First-principles data

Formula; Symmetry; Theory; Density of states at the Fermi level with spin-orbit coupling [per eV per atom]
BaAu₂Ge₂; I4/mmm, No. 139; DFT (r2SCAN); 0.49
Y5Ir2Pb; I4/mcm; DFT (r2SCAN); 0.86